Calculated properties

formula; space group; system; functional; work function [eV]
AlCu; R-3m; (11-20) surface, 8.2 Å film; DFT (LDA); 4.61
hexagonal diamond elemental tin; -; (0001)-oriented surface, 15.4-Å-thick slab passivated with hydrogen; DFT-PBE; 4.51
Ni2AlAs; Pmn21; (010) surface, 10.8 Å film; DFT (LDA); 4.11
tetragonal ZrCuInBi; #129; (100)-oriented surface, 6.3 Å thin film; optB88-vdW; 3.96